Task: estimate the r2SCAN+rVV10 result for an interstitial Al atom (Al_i) in In2Se2S (I4_1md).
Answer: partial atomic volume of a single added Al atom 3.5 Å^3 and Al-induced change in net cell magnetic moment (one atom added) 0.00 μB

Task: estimate the DFT-r2SCAN result for an interstitial Al atom (Al_i) in ZnCd5O6 (C2/m).
Answer: partial atomic volume of a single added Al atom 36.4 Å^3 and Al-induced change in net cell magnetic moment (one atom added) 0.00 μB

Task: estimate the DFT-r2SCAN result for interstitial Al in Ba3Zr2O7 (I4/mmm).
Answer: partial atomic volume of a single added Al atom 23.2 Å^3 and Al-induced change in net cell magnetic moment (one atom added) 0.00 μB

Task: estimate the DFT-r2SCAN result for an interstitial Al atom (Al_i) in CaBa2O3 (P-3m1).
Answer: partial atomic volume of a single added Al atom 14.7 Å^3 and Al-induced change in net cell magnetic moment (one atom added) 0.00 μB

Task: estimate the DFT-r2SCAN result for an interstitial Al atom (Al_i) in rocksalt CdS (Fm-3m).
Answer: partial atomic volume of a single added Al atom 32.7 Å^3 and Al-induced change in net cell magnetic moment (one atom added) 0.00 μB

Q: What does r2SCAN+rVV10 give for an interstitial Al atom (Al_i) in In2BiTe3 (Immm)?
A: The partial atomic volume of a single added Al atom is 54.4 Å^3 and the Al-induced change in net cell magnetic moment (one atom added) is 0.00 μB.